When a (110)-oriented orthorhombic Ru2CoNi surface (Pmmm, no. 47) (4.2 Å thick film) is calculated with PBE, the electronic DOS in a window of about ±0.2 eV centered on the Fermi energy is 1.312 states/eV per atom, the spin polarization near EF is -6.48 % and the highest spin moment of any atom is 1.248 μB. When a (11-20)-oriented rhombohedral Al2NP surface (R3m, no. 160) (6.9 Å thick film) is calculated with PBE, the electron affinity (EA) is 3.88 eV. We ran PBE on a Mg dopant on an In site in monoclinic K2NaInP2 (C2/c, no. 15) (1 out of 4) (remark: doubtful: the moment doesn't fit the electron count, so bands are partly filled on this k-mesh) and found that its M_tot per cell is 0.606 μB and its highest spin moment of any atom is 0.045 μB. When the (100) surface of HfTiO4 (I-4m2) (5.8 Å film) is calculated with PBEsol (remark: doubtful: the cells may differ in a second way, such as a distortion that only some of them made, so their differences needn't come from the stated change), the ionization potential is 6.64 eV.